DFT results

DFT-PBEsol gives MoReBe$_{4}$ (space group F-43m, #216) an ω$_{ln}$ of 28.7 meV and a twice the first moment of the Eliashberg function α²F(ω) of 279 meV².

DFT-PBEsol predicts that Ag$_{2}$Pb$_{3}$Bi (space group Fmm2, #42) has an ω$_{ln}$ of 5.9 meV, a defect-free London length λ$_{L}$ of 44 nm, a ξ$_{0}$ (clean limit) of 266 nm, a Fermi-surface variation of the superconducting energy gap Δ of 34 % and a twice the first moment of the Eliashberg function α²F(ω) of 39 meV².

DFT-PBEsol predicts that Ca$_{2}$TlGa (space group Fm-3m, #225) has an ω$_{ln}$ of 7.4 meV, a defect-free London length λ$_{L}$ of 38 nm, a ξ$_{0}$ (clean limit) of 1276 nm and a twice the first moment of the Eliashberg function α²F(ω) of 63 meV².

DFT-PBEsol gives CaRh6Si4 (space group P-6m2) an ω$_{ln}$ of 21.8 meV and a twice the first moment of the Eliashberg function α²F(ω) of 137 meV².

DFT-PBEsol gives Nb$_{4}$C$_{3}$H (space group Pm-3m, #221) an ω$_{ln}$ of 30.2 meV, a defect-free London length λ$_{L}$ of 57 nm, a ξ$_{0}$ (clean limit) of 87 nm, a Fermi-surface variation of the superconducting energy gap Δ of 49 % and a twice the first moment of the Eliashberg function α²F(ω) of 1122 meV².

DFT-PBEsol gives thallium monotelluride (space group Fm-3m, #225) an ω$_{ln}$ of 5.7 meV, a defect-free London length λ$_{L}$ of 40 nm, a ξ$_{0}$ (clean limit) of 336 nm, a Fermi-surface variation of the superconducting energy gap Δ of 50 % and a twice the first moment of the Eliashberg function α²F(ω) of 46 meV².

DFT-PBEsol predicts that RhPb2 (space group I4/mmm) has an ω$_{ln}$ of 5.1 meV, a defect-free London length λ$_{L}$ of 68 nm, a ξ$_{0}$ (clean limit) of 27 nm, a Fermi-surface variation of the superconducting energy gap Δ of 65 % and a twice the first moment of the Eliashberg function α²F(ω) of 76 meV².

DFT-PBEsol predicts that Zr$_{4}$RhCu (space group I422, #97) has an ω$_{ln}$ of 12.8 meV, a defect-free London length λ$_{L}$ of 88 nm, a ξ$_{0}$ (clean limit) of 21 nm, a Fermi-surface variation of the superconducting energy gap Δ of 25 % and a twice the first moment of the Eliashberg function α²F(ω) of 203 meV².

DFT-PBEsol predicts that Zr$_{3}$Bi (space group Pm-3n, #223) has an ω$_{ln}$ of 9.5 meV, a defect-free London length λ$_{L}$ of 77 nm, a ξ$_{0}$ (clean limit) of 12 nm, a Fermi-surface variation of the superconducting energy gap Δ of 27 % and a twice the first moment of the Eliashberg function α²F(ω) of 230 meV².

DFT-PBEsol predicts that Lu3Al (space group Pm-3m) has an ω$_{ln}$ of 10.5 meV, a defect-free London length λ$_{L}$ of 57 nm, a ξ$_{0}$ (clean limit) of 1889 nm and a twice the first moment of the Eliashberg function α²F(ω) of 66 meV².

DFT-PBEsol predicts that YRhP (space group P6$_{3}$/mmc, #194) has an ω$_{ln}$ of 14.0 meV, a defect-free London length λ$_{L}$ of 53 nm, a ξ$_{0}$ (clean limit) of 47 nm, a Fermi-surface variation of the superconducting energy gap Δ of 27 % and a twice the first moment of the Eliashberg function α²F(ω) of 263 meV².

DFT-PBEsol gives 1T-titanium ditelluride an ω$_{ln}$ of 14.5 meV, a defect-free London length λ$_{L}$ of 66 nm, a ξ$_{0}$ (clean limit) of 4550 nm and a twice the first moment of the Eliashberg function α²F(ω) of 117 meV².

DFT-PBEsol predicts that LuScS2 (space group R-3m) has an ω$_{ln}$ of 14.8 meV, a defect-free London length λ$_{L}$ of 39 nm, a ξ$_{0}$ (clean limit) of 127 nm, a Fermi-surface variation of the superconducting energy gap Δ of 61 % and a twice the first moment of the Eliashberg function α²F(ω) of 270 meV².

DFT-PBEsol gives ScTc2 (space group Fd-3m) an ω$_{ln}$ of 15.1 meV, a defect-free London length λ$_{L}$ of 52 nm, a ξ$_{0}$ (clean limit) of 20 nm, a Fermi-surface variation of the superconducting energy gap Δ of 50 % and a twice the first moment of the Eliashberg function α²F(ω) of 348 meV².

DFT-PBEsol predicts that LiTi$_{2}$Zn$_{2}$Al (space group P4/mmm, #123) has an ω$_{ln}$ of 19.9 meV and a twice the first moment of the Eliashberg function α²F(ω) of 177 meV².

DFT-PBEsol predicts that CaRuB (space group P4/nmm, #129) has an ω$_{ln}$ of 19.4 meV and a twice the first moment of the Eliashberg function α²F(ω) of 301 meV².